First-principles data

## Au8CuSn2 in C2/m
HSE results
volume: 18.8 Å³ per atom

## monoclinic CaMgAg2Au3 intermetallic in C2
rVV10 results
remark: doubtful: it includes the strain energy of another functional's geometry
energy of formation: -0.47 eV per atom

## Bi3Se3O in P63/m, (0001) surface, 15.1 Å film
GGA-PBEsol results
surface energy: 0.24 J/m²

## Ca2GaGeAs in P21/m
GGA-PBEsol results
remark: doubtful: it relaxed to a cell whose proportions differ from the given one's by over 8%
density of states within about 0.4 eV of the Fermi level: 0.156 states/eV per atom

## monoclinic S4 Se4 Sn1 W3 in Pm
r2SCAN+D3(BJ) results
density of states within about 0.4 eV of the Fermi level: 0.206 states/eV per atom

## Sr4Ag in Pm-3m, neutral Ag vacancy, 35-atom cell
optB88-vdW results
density of states within about 0.4 eV of the Fermi level: 0.993 states/eV per atom

## CdZn4S2Te3 in Cm
r2SCAN+D3(BJ)-ATM results
volume: 25.5 Å³ per atom

## triclinic ferrous dititanate (FeTi2O5) in P-1, neutral V_O (next to 1 Fe and 3 Ti), 32 atoms per supercell, pure elements as reference
r2SCAN+rVV10 results
defect formation energy: 5.48 eV

## tetragonal cesium silver bromide CsAgBr2 in P4/nmm, (100)-oriented surface, slab thickness = 10.4 Å
DFT-LDA results
remark: doubtful: it includes the strain energy of another functional's geometry
surface energy: 0.23 J/m²

## monoclinic AgAu3Sn intermetallic in C2/c, (001)-oriented surface, slab thickness = 9.7 Å
HSE results
remark: doubtful: the cells may differ in a second way, such as a distortion that only some of them made, so their differences needn't come from the stated change
density of states within about 0.2 eV of the Fermi level: 0.250 states/eV per atom

## In2B2PAs3 in P-4m2
r²SCAN results
volume: 19.8 Å³ per atom

## monoclinic In2 Sb2 Se1 Te5 in Cm, neutral V_Te (site 3 of 5), 30-atom simulation cell
rVV10 results
density of states within about 0.4 eV of the Fermi level: 0.400 states/eV per atom

## HfAuN in I4/mmm, (100) surface, 5.8 Å film
MACE-MPA-0 (machine-learned potential) results
surface energy: 1.40 J/m²

## rhombohedral C4 Cu4 N4 S1 Se3 in R3m
PBEsol+U results
remark: doubtful: it includes the strain energy of another functional's geometry
energy of mixing from CuCNS and CuCNSe in the R3m structure: 1.225 meV/atom

## TaWSe3Te in Imm2, neutral Se vacancy (site 2 of 3), 24-atom cell, from the pure elements
DFT-LDA results
remark: doubtful: it includes the strain energy of another functional's geometry
defect formation energy: 3.66 eV

## tetragonal Pt2NiCu3 intermetallic in I41/amd
EAM (force field) results
shear modulus (Hill average): 53.43 GPa
Young's modulus (Hill average): 145.7 GPa
elastic constant C11: 211.1 GPa
elastic constant C12: 153.7 GPa
elastic constant C13: 161.2 GPa
elastic constant C33: 224.1 GPa

## tetragonal Br1 C2 N2 Ni1 Rb1 in I4/mmm, neutral V_Ni (next to 4 N), 28-atom simulation cell
r2SCAN+rVV10 results
remark: doubtful: the cell isn't fully relaxed
net spin moment of the cell: 2 μB
largest spin moment on one atom: 1.571 μB

## GdTe2 in P4/nmm
MACE-MPA-0 (machine-learned potential) results
volume: 29.5 Å³ per atom

## monoclinic molybdenum diarsenide (MoAs2) in C2/m, (110)-oriented surface, slab thickness = 12.1 Å
HSE results
work function: 4.76 eV

## trigonal Sr3Ca3Zn4Ga2 intermetallic in P3m1
AM05 results
remark: doubtful: it includes the strain energy of another functional's geometry
energy of mixing from Ca3Zn2Ga and Sr3Zn2Ga in the P-3m1 structure: 10.98 meV/atom

## monoclinic hafnium titanium oxide HfTiO in P2/m
HSE results
calculated band gap: 0.00 eV

## tetragonal HfCu4Zn4 intermetallic in I4/mmm, (100)-oriented surface, slab thickness = 8.4 Å
GGA-PBEsol results
work function: 4.63 eV

## hafnium tungsten oxide HfWO4, (100) thin film, ~10 Å slab cut parallel to the {110} planes of the tetragonal parent structure
MGGAC results
density of states within about 0.2 eV of the Fermi level: 0.448 states/eV per atom

## tetragonal CoPtCuAl5 intermetallic in P4mm, (110)-oriented surface, slab thickness = 10.0 Å
HSE12s results
net moment: 0.17 μB per atom